DFT results

| crystal | symmetry | system | theory | remark | result |
|---|---|---|---|---|---|
| wurtzite AlN | P63mc | Ti on Al's site next to interstitial H, charge +1, spin 1/2, about Cs symmetry, nucleus: N with 1 H at 1.03 Å, 3 Al at 1.96 to 1.98 Å and 1 Ti at 2.14 Å, 2.14 Å from the atom with the most spin | PBEsol on HSE06 geometries | this charge is never the stable one | isotropic part of the nitrogen-14 hyperfine tensor -3.63 MHz; dipolar hyperfine coupling T of ¹⁴N (A∥ = A_iso + 2T) 1.13 MHz; CQ(¹⁴N) 2.13 MHz; Voronoi spin population of the atom 0.035 electrons |
| h-BN | P63/mmc | B on N's site next to Si on B's site, at the measured lattice, charge 0, spin 1/2, about Cs symmetry, nucleus: N with 3 B at 1.45 to 1.46 Å, 3.18 Å from the atom with the most spin | r²SCAN on HSE06 geometries | in a test radical the isotropic part was over 25% off the all-electron value | isotropic part of the nitrogen-14 hyperfine tensor 3.03 MHz; dipolar hyperfine coupling T of ¹⁴N (A∥ = A_iso + 2T) 0.96 MHz |